Simulation summary

When Zn9Ge8Ta2O30 in R3 is calculated with DFT (r2SCAN), the density is 6.77 g/cm³, the energy above competing phases is 30 meV/atom and the cohesive energy is 4.90 eV/atom. When CuScHf2N4 in P-3m1 is calculated with DFT (r2SCAN), the density is 8.67 g/cm³, the energy above competing phases is 26 meV/atom and the cohesive energy is 6.59 eV/atom. When Sm2HfN3 in C2/c is calculated with DFT (r2SCAN), the density is 10.04 g/cm³, the energy above competing phases is 42 meV/atom and the states at Fermi level is 0.18 per eV per atom. We ran HSE06+D3 on Pd2Cu2Zn in R3m and found that its density is 10.59 g/cm³ and its energy above competing phases is 48 meV/atom. When K5Th4Ir12Si12 in Cmmm is calculated with r²SCAN+rVV10, the density is 7.98 g/cm³, the energy above competing phases is 23 meV/atom, the cohesive energy is 6.28 eV/atom and the states at Fermi level is 0.42 per eV per atom. When Zn2AlSbSe2 in C222 is calculated with DFT (r2SCAN), the density is 4.84 g/cm³, the energy above competing phases is 49 meV/atom and the cohesive energy is 2.96 eV/atom. We ran r²SCAN+rVV10 on Ge3I4Br2 in Fdd2 and found that its density is 4.70 g/cm³ and its cohesive energy is 2.67 eV/atom. When SmNiO3 (samarium nickelate) in R-3 is calculated with r²SCAN+U, the density is 7.90 g/cm³ and the energy above competing phases is 14 meV/atom. We ran DFT (r2SCAN) on Li8Th3HfTe12 in C2 and found that its density is 5.86 g/cm³, its energy above competing phases is 8 meV/atom and its cohesive energy is 3.92 eV/atom. When Ba4Sb2O in Cmcm is calculated with SCAN, the density is 5.27 g/cm³. When GdLu6AlMo12O48 in P1 is calculated with DFT (r2SCAN), the density is 4.01 g/cm³, the energy above competing phases is 8 meV/atom and the cohesive energy is 6.16 eV/atom. We ran DFT (r2SCAN) on Ba3SrGe2 in P-62m and found that its density is 4.76 g/cm³, its energy above competing phases is 37 meV/atom, its cohesive energy is 3.23 eV/atom and its states at Fermi level is 0.02 per eV per atom. When LaY2Ge2Te in Pmmn is calculated with DFT (r2SCAN), the density is 6.10 g/cm³, the cohesive energy is 4.88 eV/atom and the states at Fermi level is 0.516 per eV per atom. We ran r²SCAN+D4 on BiMoO4Cl in P21/m and found that its density is 5.97 g/cm³. When MgB4 in Pnma is calculated with r²SCAN+rVV10, the density is 2.53 g/cm³, the energy above competing phases is -3 meV/atom and the cohesive energy is 5.58 eV/atom. Experimentally, MgB4 (Pnma) has a density of 2.495 g/cm³ (pycnometry). We ran DFT (r2SCAN) on SrTh2(CN2)2N2 in R-3m and found that its density is 5.97 g/cm³, its energy above competing phases is 0 meV/atom and its cohesive energy is 6.52 eV/atom. When Li4BeO3 in Cccm is calculated with DFT (r2SCAN), the density is 2.19 g/cm³, the energy above competing phases is 65 meV/atom and the cohesive energy is 4.50 eV/atom. When Y6RuTe2 in P-62m is calculated with r²SCAN+rVV10, the density is 6.16 g/cm³, the energy above competing phases is 1 meV/atom, the cohesive energy is 5.03 eV/atom and the states at Fermi level is 0.80 per eV per atom. We ran DFT (r2SCAN) on Mn3In2Te3O18 in R32 and found that its density is 5.82 g/cm³, its energy above competing phases is 29 meV/atom and its cohesive energy is 4.29 eV/atom. We ran DFT (r2SCAN) on Zr4N in Cmce and found that its density is 6.44 g/cm³, its energy above competing phases is -2 meV/atom, its cohesive energy is 6.34 eV/atom and its states at Fermi level is 0.55 per eV per atom. When Sr2Pd12P7 in P-3 is calculated with DFT (r2SCAN), the density is 8.22 g/cm³, the energy above competing phases is 24 meV/atom, the cohesive energy is 4.33 eV/atom and the states at Fermi level is 0.54 per eV per atom. When TlAg14In6Ga7O28 in P-3 is calculated with r²SCANh, the density is 7.43 g/cm³. We ran DFT (r2SCAN) on Ti2TaO2N in Pmm2 and found that its density is 8.43 g/cm³, its energy above competing phases is 65 meV/atom, its cohesive energy is 6.94 eV/atom and its states at Fermi level is 0.10 per eV per atom. We ran DFT (r2SCAN) on Co6ZnGa5 in P-3m1 and found that its density is 9.09 g/cm³, its energy above competing phases is 5 meV/atom, its cohesive energy is 3.83 eV/atom and its states at Fermi level is 0.24 per eV per atom. When FeGaB in Pmma is calculated with DFT (r2SCAN), the density is 6.91 g/cm³, the energy above competing phases is 97 meV/atom, the cohesive energy is 4.65 eV/atom and the states at Fermi level is 0.32 per eV per atom. When Au4Al3 in I4/mmm is calculated with DFT (r2SCAN), the density is 12.56 g/cm³, the energy above competing phases is 95 meV/atom, the cohesive energy is 3.78 eV/atom and the states at Fermi level is 0.26 per eV per atom. We ran r²SCAN+U on Ba2Bi2O5 in P21/m and found that its density is 6.62 g/cm³ and its energy above competing phases is -24 meV/atom. When Cr2GeC MAX phase in P63/mmc is calculated with DFT (r2SCAN), the density is 6.57 g/cm³, the energy above competing phases is -10 meV/atom, the cohesive energy is 4.66 eV/atom and the states at Fermi level is 0.71 per eV per atom. In the lab, it shows a density of 6.88 g/cm³ (theoretical density from lattice parameters). We ran DFT (r2SCAN) on Hf2ZrSi2Se in Pmmn and found that its density is 8.89 g/cm³, its cohesive energy is 6.10 eV/atom and its states at Fermi level is 0.338 per eV per atom. We ran DFT (r2SCAN) on LaPt12 in I4/mmm and found that its density is 18.67 g/cm³, its cohesive energy is 5.84 eV/atom and its states at Fermi level is 1.057 per eV per atom. When NaZr7Al6C10Bi2 in P-3m1 is calculated with DFT (r2SCAN), the density is 6.12 g/cm³, the energy above competing phases is 32 meV/atom, the cohesive energy is 6.15 eV/atom and the states at Fermi level is 0.21 per eV per atom. We ran DFT (r2SCAN) on Ta5C4N in R-3m and found that its density is 14.55 g/cm³, its energy above competing phases is 64 meV/atom, its cohesive energy is 8.26 eV/atom and its states at Fermi level is 0.33 per eV per atom.